DFT results

Within r²SCAN, Ge on Ga's site near the interface of amorphous HfO2 on amorphous InGaZnO4 (2.9 Å into the amorphous InGaZnO4 from interface 1) (remark: one site in one model; shallow levels aren't counted) is found to have a most stable charge state over the full E_F range of the a-InGaZnO4 bandgap of 1 e. Within r²SCAN, C in place of O near the interface of amorphous SiO2 atop amorphous InGaZnO4 in model 2 (within non-crystalline InGaZnO4, 3.7 Å from interface no. 1) (remark: one site in one model; shallow levels aren't counted; includes a wider rearrangement of the stack) is found to have a most stable charge state over the full E_F range of the a-InGaZnO4 bandgap of 6 e.